Q: What does PET-OMat-S (machine-learned potential) give for rhombohedral ordered Hg₀.₂₅Cd₀.₇₅S (space group R3m, #160)?
A: The cell volume per atom is 26.3 Å^3/atom.

Task: estimate the DFT-r2SCAN result for trigonal Ni₃Pd₃Co₄ (space group P3m1, #156).
Answer: lattice parameter a 2.601 Å, unit-cell edge length c 20.75 Å, crystallographic density Dx 9.983 g/cm3 and average nearest-neighbor distance ⟨dNN⟩ 2.489 Å

Q: What does DFT-r2SCAN give for cubic Co₂₁Mn₂B₆ (space group Fm3̄m, #225) (biaxially strained by -0.75% in the (001) plane) (remark: doubtful)?
A: The cell volume per atom is 9.7 Å^3/atom.

Task: estimate the DFT-r2SCAN result for orthorhombic Al₃S₄ (space group Cmmm, #65).
Answer: crystallographic density Dx 2.831 g/cm3, average nearest-neighbor distance ⟨dNN⟩ 2.423 Å, lattice parameter a 7.146 Å, cell parameter along the b axis 9.804 Å, unit-cell edge length c 3.503 Å and mean bond length between the Al site and its 6 nearest neighbours 2.461 Å

Task: estimate the DFT-PBEsol result for RuRhCo2Al4 (space group I4/mmm) (+1.5% biaxial strain in the (001) plane).
Answer: DOS within ~0.2 eV of EF 0.306 states/eV per atom, strain energy 6.672 meV atom⁻¹ and average in-plane stress (σxx + σyy)/2 (tensile > 0) 5.645 GPa

Q: What does DFT-PBEsol give for HgMg4S5 (space group I-4) (+4.5% uniaxial strain along [110])?
A: The electron effective mass is 0.25 m_0.

Q: What does EAM (force field) give for tetragonal Al₃Co₄W (space group I4/mmm, #139) (remark: without LO-TO splitting)?
A: The ω_max(Γ) is 315 cm⁻¹.

Task: estimate the DFT-HSE06 result for cubic AgZn₂S₄ (space group Fd3̄m, #227) (at the lattice parameters of Co₂AgS₄).
Answer: DOS within ~0.4 eV of EF 0.553 states/eV per atom

Q: What does DFT-HSE06 give for orthorhombic zinc metasilicate (space group Ibam, #72) (uniaxial [001] strain of +2%)?
A: The calculated minimum direct energy gap is 5.514 eV.

Q: What does PET-MAD-S 1.6 (machine-learned potential) give for orthorhombic PdAg₂O₂ (space group Immm, #71) (biaxially strained by +2% in the (010) plane)?
A: The strain energy is 3.834 meV atom⁻¹ and the average in-plane stress (σxx + σyy)/2 (tensile > 0) is 2.196 GPa.

Task: estimate the DFT-r2SCAN result for Ni4Mo3WS16 (space group C2).
Answer: cell volume per atom 16.5 Å^3/atom

Q: What does DFT-PBEsol give for orthorhombic BiY₄Te₃ (space group Cmmm, #65)?
A: The DOS within ~0.4 eV of EF is 0.504 states/eV per atom and the energy difference ΔE with respect to the I4/mmm ordered configuration is 1.403 meV atom⁻¹.

Q: What does DFT-PBEsol give for cubic NbTaCs₆Po₈ (space group P4̄3m, #215)?
A: The cell volume per atom is 48.4 Å^3/atom.

Q: What does optPBE-vdW give for monoclinic bismuth selenobromide (space group P2₁/m, #11)?
A: The heat of formation is -0.70 eV/atom.

Q: What does DFT-PBEsol give for tetragonal AlTaTi₂ (space group P4/mmm, #123)?
A: The heat of formation is -0.22 eV/atom.

Q: What does DFT (LDA) give for rhombohedral ordered Ge₀.₈₇₅Si₀.₁₂₅C (space group R3m, #160) (external pressure of 0.5 GPa)?
A: The DOS within ~0.4 eV of EF is 0.154 states/eV per atom.

Task: estimate the MACE-MPA-0+D3(BJ) (machine-learned potential) result for monoclinic Al₄GaSc₃N₈ (space group Cm, #8) (biaxially strained by -1% in the (010) plane).
Answer: strain energy 1.840 meV atom⁻¹ and average in-plane stress (σxx + σyy)/2 (tensile > 0) -2.471 GPa

Q: What does rSCAN give for tetragonal In₂PdBr₄Cl₂ (space group I4/mmm, #139)?
A: The calculated electronic band gap is 0.00 eV.

Q: What does PBEsol+DMFT give for monoclinic Pt₄CoNi₃ (space group C2/m, #12)?
A: The largest lasting magnetic moment of any d shell in the paramagnetic regime is 1.319 μ_B, the largest instantaneous d-shell magnetic moment is 1.812 μ_B and the effective mass enhancement is 1.976.

Task: estimate the PET-OMat-S (machine-learned potential) result for orthorhombic Al₃Co₄Ge (space group Pmmm, #47) (uniaxial [001] strain of -2%).
Answer: cell volume per atom 11.7 Å^3/atom

Q: What does EAM (force field) give for tetragonal PdPt₂Co (space group P4/mmm, #123) (remark: without LO-TO splitting)?
A: The ω_max(Γ) is 242 cm⁻¹.

Q: What does PET-OMat-S (machine-learned potential) give for hexagonal AlPdSr (space group P6̄2m, #189)?
A: The incompressibility is 57 GPa.

Task: estimate the DFT-PBEsol result for monoclinic Ni₄InCo (space group Pm, #6).
Answer: magnetic moment 0.52 Bohr magnetons per atom

Q: What does SCAN+rVV10 give for tetragonal In₂B₃N₅ (space group I4̄m2, #119)?
A: The cell volume per atom is 9.0 Å^3/atom.